crystal  space group  case  method  result
trigonal SbB₂As₃  P3̄m1  -  r2SCAN+rVV10  density of states within about 0.4 eV of the Fermi level 0.292 states/eV per atom
orthorhombic Zr₃CN₂  Immm  uniaxial [001] strain of -2%  GGA-PBEsol  longest distance from N to its first shell of neighbours 2.295 Å; mean transverse strain 0.465 %
Sc4GaAl3N8  Pm  -2% uniaxial strain along [100]  PET-OMAD-S (machine-learned potential)  volume 9.8 Å³ per atom
trigonal ordered CuAl₀.₅Ga₀.₅O₂  P3̄m1  -  GGA-PBE  bulk modulus 159 GPa